First-principles data

At the GGA-PBEsol level, AuCu2VSe4 [#111] shows a θD^el of 210.6 K. According to HSE, CdSnSe [#156] has a θD^el of 184.7 K. At the PET-MAD-S 1.6 (machine-learned potential) level, Rb2SeCl4IBr [#107] shows a θD^el of 147.2 K. According to GGA-PBEsol, MgSc2O4 [#160] has a θD^el of 636.6 K. According to HSE, Ta2VCo2Ni [#12] has a θD^el of 460.3 K. At the GGA-PBEsol level, Y2Ga3N5 [#44] shows a θD^el of 500.4 K and a harmonic average of the effective mass of holes over crystal directions of 0.777 m₀. When Nb0.5Mo0.5 (alloy, bcc, Im-3m) is measured, the Debye temperature is 380 K (calorimetric). According to GGA-PBEsol, NbMo [Fd-3m] has a θD^el of 397.0 K. At the GGA-PBEsol level, AgTaSe3 [#63] shows a θD^el of 243.9 K. According to PET-OMAD-S (machine-learned potential), RbTlHgS2 [#13] has a θD^el of 91.92 K. At the PET-MAD-S 1.6+D3(BJ) (machine-learned potential) level, In6AsP3Sb2 [#1] shows a θD^el of 235.8 K. According to GGA-PBEsol, PbSiTeO6 [#149] has a θD^el of 418.9 K. According to r²SCAN, Ca4Pt [#10] has a θD^el of 147.5 K. According to GGA-PBEsol, NiCuAl2 [#123] has a θD^el of 484.9 K. According to PET-OMAD-S (machine-learned potential), nickel monoaluminide [#59] has a θD^el of 470.2 K. At the GGA-PBEsol level, TaPSe [#71] shows a θD^el of 378.4 K. According to GGA-PBEsol, In4BAs5 [#44] has a θD^el of 259.7 K. At the GGA-PBEsol level, Sr2CuZn [#160] shows a θD^el of 162.4 K. At the HSE level, TaMo2Ga [#123] shows a θD^el of 400.0 K. At the r²SCAN level, CaLa2TiO6 [#146] (remark: doubtful) shows a θD^el of 424.9 K. At the MACE-MPA-0 (machine-learned potential) level, Al5P3Se3 [#25] shows a θD^el of 372.0 K. At the PET-OMat-S (machine-learned potential) level, Ga2AlAs3 [#36] shows a θD^el of 335.9 K. At the SevenNet-l3i5+D3(BJ) (machine-learned potential) level, ScCuSTe [#12] shows a θD^el of 257.4 K. According to r²SCAN, ordered Sc0.75Ga0.25N [#47] has a θD^el of 805.5 K. At the BLYP level, CsK2InCl6 [R-3] shows a θD^el of 153.8 K.